We ran r²SCAN+rVV10 on the band of the C-O stretch of O bonded to C and Hf (mixed with the rock of CH3 bonded to C; the higher in wavenumber of 2 such; one mode per cell) at the reacting site after the step O-HfCl3* + iPrOH → O-HfCl2(OiPr)* + HCl (earlier: HfCl4 binds at O-H and loses Cl as HCl) on alpha-cristobalite SiO2 (101) surface carrying 4.9 × 10¹⁴ single silanols/cm² (1.6 nm² cell) (remark: such values missed their lab check in r2SCAN+rVV10; the product may have lower forms) and found that its harmonic wavenumber is 1158 cm-1.